Simulation summary

| Compound | System | Method | Remark | Result |
|---|---|---|---|---|
| Si(CH3)3 on the (101) face of Al/Cu-terminated θ-CuAl2 | - | rev-vdW-DF2 | this method missed its lab check | formation energy (against CH4(g), SiH4(g) and H2(g)) 0.26 eV |
| CHOH on the COD-covered Ru(0001) surface (1.3 COD nm⁻²) | 1.59 nm² cell, cod: 1,5-cyclooctadiene | rev-vdW-DF2 | this method missed its lab check on clean surfaces; an adsorbed state may be short-lived | formation energy (against CH4(g), H2O(g) and H2(g)) 1.32 eV |
| CH2CCH* on Ir(100) | - | RPBE//rev-vdW-DF2 | the same calculation in rev-vdW-DF2 missed its lab check | formation energy (against CH4(g) and H2(g)) 2.76 eV |
| atomic H adsorbed on Ru/Si-terminated CsCl-type RuSi(110) precovered with 2.1 tmm per nm² | 0.97 nm² cell, tmm: trimethylenemethane | r²SCAN+rVV10//rev-vdW-DF2 | the same calculation in rev-vdW-DF2 missed its lab check on clean surfaces | formation energy (against H2(g)) -0.34 eV; change in adsorption energy from the clean surface (positive if weaker) -0.07 eV |
| O vacancy near the interface of amorphous Al2O3 on bixbyite In2O3(001) | 4.0 Å into the amorphous Al2O3 from interface 1, at a site bonded to 3 Al, Fermi level at the VBM of bixbyite In2O3, against O2 molecules | DFT-r2SCAN | one site in one model; not checked against measurements | formation energy (charge +1) 3.63 eV; formation energy (charge 0) 6.01 eV |
| near-interface H interstitial in the o-HfO2(100)/a-SiO2 stack | 1.9 Å into the amorphous SiO2 from interface 1, bonded to 1 O at charge +1, bonded to 1 Si at charge -1, Fermi level at the VBM of orthorhombic HfO2, against H2 molecules | HISS | one site in one model; the H stays a proton, with its electrons on the stack's own atoms; not checked against measurements | formation energy (charge 0) 1.78 eV |
| H_i near the SiO2/Si(001) interface, biaxially compressed by 1.5% | d = 5.7 Å from interface 1 into the a-SiO2, q = +1: bonded to 1 O, q = -1: bonded to 1 Si, Fermi level at the valence-band maximum of Si, relative to H2 molecules | HISS | one site in one model; its depth differs with its charge; not checked against measurements | formation energy (charge -1) 2.99 eV |
| C interstitial (C_i) near the interface, nitrided SiO2 on 4H-SiC polar faces | 5.9 Å into the 4H-SiC from interface 1, the Si face, (0001), of 4H-SiC against nitrided SiO2, bonded to 1 C + 2 Si at charge +2, bonded to 1 C + 3 Si at charge -2, Fermi level at the VBM of 4H-SiC, against graphite | DFT-HSE06 | one site in one model; its rebonding leaves an atom further out short of a bond; not checked against measurements | formation energy (charge -1) 8.98 eV; formation energy (charge -2) 11.54 eV |
| atomic H adsorbed on Rh(111) precovered with 1.3 hfac per nm² | 1.57 nm² cell, hfac: hexafluoroacetylacetonate | rev-vdW-DF2 | this method missed its lab check on clean surfaces | formation energy (against H2(g)) -0.50 eV |
| CH3CH(CH3)O* on Pt(111) | - | RPBE//rev-vdW-DF2 | the same calculation in rev-vdW-DF2 missed its lab check | formation energy (against CH4(g), H2O(g) and H2(g)) 3.85 eV |
| cyclic surface species cyclo[CCCHCHCH] on the mixed cobalt/silicon-terminated CoSi2(110) face | - | optB88-vdW//rev-vdW-DF2 | the same calculation in rev-vdW-DF2 missed its lab check; the surface itself rearranges | formation energy (against CH4(g) and H2(g)) 5.32 eV |
| additional B adatom on Mo(110) already carrying 24.0 B atoms/nm² | 1.75 nm² of surface per periodic cell | r²SCAN+rVV10//rev-vdW-DF2 | the same calculation in rev-vdW-DF2 missed its lab check on clean surfaces; the search may have missed a lower arrangement of the layer | formation energy (against BH3(g) and H2(g)) -2.16 eV |